Computed values

* C2H2N6O4 in #14, P = 2 GPa: DD-PBE0 theoretical electronic band gap 6.48 eV